First-principles data

When CuGaSe2, doped with 10^20.2 cm⁻³ N, grown at 950 °C with anion share 0 and copper share 0.4 is calculated with r2SCAN, the acceptor ionisation energy is 0.0408 eV and the dopant chemical potential relative to saturation is 1.31 eV.
When PON (I-4m2) is calculated with DFT-r2SCAN, the D$_{calc}$ is 2.50 g/cc, the energy relative to the most stable decomposition products is 24 meV atom⁻¹ and the E$_{coh}$ per atom is 4.93 eV atom⁻¹.